Simulation summary

Q: What does r2SCAN meta-GGA give for HfIn3N4 (Pm-3m, no. 221)?
A: The lowest zone-centre optic mode frequency (negative when imaginary) is 105.1 cm⁻¹.

Q: What does DFT (PBEsol) give for NaAgAl2S4 (I-4, no. 82) (+1% biaxial strain in the (001) plane)?
A: The lowest zone-centre optic mode frequency (negative when imaginary) is 56.78 cm⁻¹.

Q: What does PET-OMAD-S (machine-learned potential) give for InAl2P2As (Cm)?
A: The lowest zone-centre optic mode frequency (negative when imaginary) is 72.64 cm⁻¹, the direction-averaged lattice contribution to the thermal conductivity at 300 K is 19.69 W/mK and the isotropic average of the lattice thermal conductivity tensor at 300 K in the absence of isotopic disorder is 19.72 W/mK.

Task: estimate the DFT (PBEsol) result for YNbO4 (P2/c, no. 13) (+2.4% uniaxial strain along [100], other dimensions held).
Answer: lowest zone-centre optic mode frequency (negative when imaginary) 137.4 cm⁻¹

Q: What does r2SCAN meta-GGA give for Sc2O (P-3m1, no. 164)?
A: The lowest zone-centre optic mode frequency (negative when imaginary) is 186.7 cm⁻¹.

Task: estimate the SevenNet-0+D3(BJ) (machine-learned potential) result for H3OI (R3m, no. 160) (on the lattice of H3OBr).
Answer: lowest zone-centre optic mode frequency (negative when imaginary) 177.0 cm⁻¹

Q: What does PET-OMat-S+D3(BJ) (machine-learned potential) give for YVS4 (P-1, no. 2)?
A: The lowest zone-centre optic mode frequency (negative when imaginary) is 78.25 cm⁻¹.

Q: What does PET-OMat-S (machine-learned potential) give for Ga5N2P2As (R3m)?
A: The lowest zone-centre optic mode frequency (negative when imaginary) is 48.68 cm⁻¹.